{"formula": "La1 O8 Ta2 Y1", "sg": "Cm", "case": "(1+1) SL", "xc": "r2SCAN", "volume [Å^3/atom]": 13}
{"formula": "Zr4Pt4SiGe3", "sg": "Pm", "xc": "PBEsol", "volume [Å^3/atom]": 17}
{"formula": "Ag2 S1 Si1 Te2", "sg": "Cmc21", "xc": "GW (G0W0@r2SCAN)", "theoretical band gap [eV]": 1.4}
{"formula": "Ce1 La1 Pt8", "sg": "P4/nmm", "case": "(2+2) SL", "xc": "LDA+SOC", "density of states within about 0.4 eV of the Fermi energy [states/eV per atom]": 1.171}
{"formula": "Ag2 Al3 Cu1 W2", "sg": "P4mm", "xc": "r2SCAN", "a-axis length [angstrom]": 3.800, "unit-cell parameter c [angstrom]": 8.391, "density [g/cc]": 9.974, "mean nearest-neighbour (NN) spacing [angstrom]": 2.687, "average nearest-neighbor distance around W (CN = 12) [angstrom]": 2.784}
{"formula": "TlAgSe", "sg": "P4/nmm", "xc": "LDA", "remark": "doubtful: the gap is so narrow that the bands may be crossed or inverted", "theoretical band gap [eV]": 0.1}
{"formula": "molybdenum(IV) oxide (MoO2)", "sg": "R3m", "xc": "HSE06", "theoretical band gap [eV]": 1.1}
{"formula": "ordered Sn0.5Ge0.5Se2", "sg": "I-4", "case": "(3+3) SL", "xc": "DD-PBE0", "theoretical band gap [eV]": 2.3}